Simulation summary

Within DFT-r2SCAN, K2CuPt2O6 (C2/m) is found to have a valence-band separation Ev1 − Ev2 within the VBM spin channel of 0.45 eV.

Li4FeSiO6 (C2) was studied in r2SCAN+U, where its valence-band separation Ev1 − Ev2 within the VBM spin channel equals 0.53 eV.

KFe3(CO3)4 (C2) was studied in r2SCAN+U, where its valence-band separation Ev1 − Ev2 within the VBM spin channel equals 0.00 eV.

Within DFT-r2SCAN, Na3CeY2S6 (C2/m) is found to have a valence-band separation Ev1 − Ev2 within the VBM spin channel of 2.03 eV and a separation of the valence-band edges of the two spin channels of 2.00 eV.

Ca2MnS3 (Pnma) was studied in DFT-r2SCAN, where its valence-band separation Ev1 − Ev2 within the VBM spin channel equals 0.00 eV.

Cs2MnF4 (I4/mmm) was studied in r2SCAN+U, where its valence-band separation Ev1 − Ev2 within the VBM spin channel equals 0.39 eV.

Within DFT-r2SCAN, BaAgCrSe3 (P21/m) is found to have a valence-band separation Ev1 − Ev2 within the VBM spin channel of 0.05 eV.

Within DFT-r2SCAN, Na2Gd2Ti3O10 (I4/mmm) is found to have a valence-band separation Ev1 − Ev2 within the VBM spin channel of 0.00 eV.

Within r2SCAN+U, BiZnCoO5 (P21/c) is found to have a valence-band separation Ev1 − Ev2 within the VBM spin channel of 0.00 eV.

Within DFT-r2SCAN, NaLi2NpCl6 (R3) is found to have a valence-band separation Ev1 − Ev2 within the VBM spin channel of 0.10 eV and a separation of the valence-band edges of the two spin channels of 2.71 eV.

Li5Mn5O12 (C2/m) was studied in r2SCAN+U, where its valence-band separation Ev1 − Ev2 within the VBM spin channel equals 0.06 eV.

Tl2PbTcBr8 (P2/m) was studied in r2SCAN+rVV10, where its valence-band separation Ev1 − Ev2 within the VBM spin channel equals 0.20 eV.